optB88-vdW//rev-vdW-DF2 gives the reaction Ni(iPr-amd)2(g) + Al(CH3)3(g) + 1/2 H2(g) → NiAl(s) + 2 CH3CH(CH3)NC(CH3)NC(CH3)CH3(g) + 3 CH4(g) (iPr-amd: N,N'-diisopropylacetamidinate) (remark: this method missed its lab check, putting depositions too far uphill) an electronic reaction energy ΔEr of -2.25 eV, a thermodynamic driving force as ΔG of reaction at 200 °C, each gas at 1 bar of -4.02 eV, a thermodynamic driving force as ΔG of reaction at 300 °C, each gas at 1 bar of -4.37 eV and a thermodynamic driving force as ΔG of reaction at 400 °C, each gas at 1 bar of -4.71 eV.
RPBE//rev-vdW-DF2 gives the reaction 21/4 ZrSi2(s) + ZrCpCl3(g) → 11/2 ZrSi(s) + 5 SiC(s) + 3/4 ZrCl4(g) + 5/2 H2(g) (remark: this method missed its lab check, putting depositions too far uphill) an electronic reaction energy ΔEr of -0.85 eV, a thermodynamic driving force as ΔG of reaction at 200 °C, each gas at 1 bar of -2.20 eV, a thermodynamic driving force as ΔG of reaction at 300 °C, each gas at 1 bar of -2.37 eV and a thermodynamic driving force as ΔG of reaction at 400 °C, each gas at 1 bar of -2.54 eV.